DFT results

WCu5 (C2/m) by EAM (force field) (remark: doubtful: the cell is unstable against strain in DFT) -> polycrystalline shear modulus in the Voigt-Reuss-Hill approximation 39.26 GPa, polycrystalline Young's modulus (Hill) 105.9 GPa, ν<sub>VRH</sub> 0.348, longitudinal sound speed in the polycrystalline material 4.002 km/s, shear sound speed (polycrystalline) 1.931 km/s, Debye characteristic temperature from elastic data 273.5 K
monoclinic Cl3IPt (C2/m) by PET-MAD-S 1.6+D3(BJ) (machine-learned potential) (remark: doubtful) -> polycrystalline shear modulus in the Voigt-Reuss-Hill approximation 13.97 GPa, polycrystalline Young's modulus (Hill) 36.03 GPa, ν<sub>VRH</sub> 0.289
Ni2Al2Ge (P-3m1) by MACE-MPA-0 (machine-learned potential) -> polycrystalline shear modulus in the Voigt-Reuss-Hill approximation 74.66 GPa, polycrystalline Young's modulus (Hill) 190.5 GPa, elastic stiffness coefficient c<sub>11</sub> 225.1 GPa, elastic stiffness coefficient c<sub>12</sub> 97.63 GPa, elastic stiffness coefficient c<sub>13</sub> 85.54 GPa, elastic stiffness coefficient c<sub>33</sub> 290.6 GPa
rhombohedral LaNiCuGa (R3m) by MACE-MPA-0 (machine-learned potential) -> polycrystalline shear modulus in the Voigt-Reuss-Hill approximation 28.53 GPa, polycrystalline Young's modulus (Hill) 75.72 GPa, elastic stiffness coefficient c<sub>11</sub> 128.5 GPa, elastic stiffness coefficient c<sub>12</sub> 60.66 GPa, elastic stiffness coefficient c<sub>13</sub> 47.22 GPa, elastic stiffness coefficient c<sub>33</sub> 99.32 GPa
cubic LaAlF<sub>6</sub> (Fm-3m) by GGA-PBEsol -> polycrystalline shear modulus in the Voigt-Reuss-Hill approximation 32.66 GPa, polycrystalline Young's modulus (Hill) 87.12 GPa, elastic stiffness coefficient c<sub>11</sub> 216.9 GPa, elastic stiffness coefficient c<sub>12</sub> 22.55 GPa, elastic stiffness coefficient c<sub>44</sub> 12.38 GPa
Cs2TlInO4 (P2/m) by MACE-MPA-0 (machine-learned potential) -> polycrystalline shear modulus in the Voigt-Reuss-Hill approximation 29.30 GPa, polycrystalline Young's modulus (Hill) 77.64 GPa, largest normal-mode wavenumber at the simulation cell's Brillouin-zone center 408.4 cm⁻¹, ν<sub>VRH</sub> 0.325, longitudinal sound speed in the polycrystalline material 3.924 km/s, shear sound speed (polycrystalline) 1.998 km/s
LaPd2Ga (P63/mmc) by MACE-MPA-0 (machine-learned potential) -> polycrystalline shear modulus in the Voigt-Reuss-Hill approximation 30.44 GPa, polycrystalline Young's modulus (Hill) 80.15 GPa, elastic stiffness coefficient c<sub>11</sub> 125.1 GPa, elastic stiffness coefficient c<sub>12</sub> 63.59 GPa, elastic stiffness coefficient c<sub>13</sub> 46.25 GPa, elastic stiffness coefficient c<sub>33</sub> 100.5 GPa
ZnSiO3 (P-1) by MACE-MPA-0 (machine-learned potential) -> polycrystalline shear modulus in the Voigt-Reuss-Hill approximation 28.58 GPa, polycrystalline Young's modulus (Hill) 75.42 GPa, ν<sub>VRH</sub> 0.320, longitudinal sound speed in the polycrystalline material 5.466 km/s, shear sound speed (polycrystalline) 2.815 km/s, Debye characteristic temperature from elastic data 398.8 K